First-principles data

At the HISS level, the vacancy–B complex (v(N)–B(Si)) in β-Si3N4 (P6_3/m, #176) (on the N site with 3 Si neighbours at a mean 1.73 Å, net spin 1 μB at charge +1 and 0 μB at charge 0) (remark: one charge is never the lowest (negative U); such barriers missed their lab check, and real ones can be far lower) shows a Marcus electron-capture barrier, q = +1 of 1.88 eV, a classical barrier for hole capture at charge state 0 (configuration-coordinate diagram) of 0.02 eV and a hole capture barrier from Marcus theory (initial charge state 0) of 0.02 eV.

At the DD-r²SCAN level, the Si–Au complex (Si(i)–Au(Si)) in c-Si (net spin 1 μB at charge 0 and 0 μB at charge -1, in a metastable form at charge 0) (remark: it has rearranged away from the named sites; one charge is never the lowest (negative U); other motions may carry the capture; the carrier changes its orbital on the way; one vibration describes it poorly; such barriers missed their lab check, and real ones can be far lower) shows a hole capture barrier from Marcus theory (initial charge state -1) of 0.04 eV.

According to HSE06 hybrid DFT, the Mo interstitial (Mo(i)) in corundum (Al2O3) (net spin 2 μB at charge +2 and 1 μB at charge +1) (remark: such barriers missed their lab check, and real ones can be far lower) has a Marcus electron-capture barrier, q = +2 of 0.81 eV.

At the r2SCAN meta-GGA level, Pd at the Mg position (Pd(Mg)) in periclase (MgO) (net spin 2 μB at charge 0 and 1 μB at charge -1) (remark: such barriers missed their lab check, and real ones can be far lower) shows a Marcus electron-capture barrier, q = 0 of 0.10 eV, a classical barrier for hole capture at charge state -1 (configuration-coordinate diagram) of 1.33 eV and a hole capture barrier from Marcus theory (initial charge state -1) of 1.10 eV.

According to DD-r²SCAN, the F–C complex (F(C)–C(Si)) in 4H-SiC (P6_3mc, #186) (on the hexagonal site of Si and the quasi-cubic site of C, net spin 1 μB at charge +2 and 0 μB at charge +1) (remark: may be a broken-symmetry spin state; other motions may carry the capture; one vibration describes it poorly; the carrier moves to other atoms on the way, and a lower barrier may exist; such barriers missed their lab check, and real ones can be far lower) has a Marcus electron-capture barrier, q = +2 of 0.48 eV.

According to HSE06 hybrid DFT, N at the O position (N(O)) in anatase TiO2 (I4_1/amd, #141) (net spin 1 μB at charge +6 and 0 μB at charge +5, in a metastable form at charge +6) (remark: it has rearranged away from the named sites; one charge is never the lowest (negative U); an unsure charge correction; the carrier changes its orbital on the way; the host also self-traps holes; from an extrapolated curve; such barriers missed their lab check, and real ones can be far lower) has a hole capture barrier from Marcus theory (initial charge state +5) of 0.12 eV.

At the HSE06 hybrid DFT level, the N interstitial (N(i)) in monoclinic ZrO2 (P2_1/c, #14) (net spin 1 μB at charge +4 and 0 μB at charge +3, in a metastable form at charge +3) (remark: one charge is never the lowest (negative U); from an extrapolated curve; such barriers missed their lab check, and real ones can be far lower) shows a Marcus electron-capture barrier, q = +4 of 1.03 eV.

At the HSE06 hybrid DFT level, the B interstitial (B(i)) in diamond (C) (net spin 1 μB at charge 0 and 0 μB at charge -1) (remark: the same atoms are lower as another defect; may be a broken-symmetry spin state; it has rearranged away from the named sites; other motions may carry the capture; such barriers missed their lab check, and real ones can be far lower) shows a Marcus electron-capture barrier, q = 0 of 1.98 eV.

At the DD-r²SCAN level, the H–Li complex (H(i)–Li(Ga)) in β-Ga2O3 (on the Ga site with 4 O neighbours at a mean 1.84 Å, net spin 1 μB at charge 0 and 0 μB at charge -1) (remark: the host also self-traps holes; such barriers missed their lab check, and real ones can be far lower) shows a hole capture barrier from Marcus theory (initial charge state -1) of 0.10 eV.

According to HSE06 hybrid DFT, Bi at the La position (Bi(La)) in hexagonal La2O3 (net spin 1 μB at charge +1 and 0 μB at charge 0) (remark: one charge is never the lowest (negative U); the host also self-traps holes; such barriers missed their lab check, and real ones can be far lower) has a hole capture barrier from Marcus theory (initial charge state 0) of 0.00 eV.

According to HSE06 hybrid DFT, the Ta interstitial (Ta(i)) in alpha-GaN (net spin 0 μB at charge +5 and 1 μB at charge +4) (remark: the same atoms are lower as another defect; an unsure charge correction; such barriers missed their lab check, and real ones can be far lower) has a Marcus electron-capture barrier, q = +5 of 1.08 eV, a classical barrier for hole capture at charge state +4 (configuration-coordinate diagram) of 0.00 eV and a hole capture barrier from Marcus theory (initial charge state +4) of 0.00 eV.

According to HSE06 hybrid DFT, Y on Al's site in wurtzite AlN (P63mc) (net spin 1 μB at charge +1 and 0 μB at charge 0) (remark: from an extrapolated curve; such barriers missed their lab check, and real ones can be far lower) has a hole capture barrier from Marcus theory (initial charge state 0) of 0.13 eV.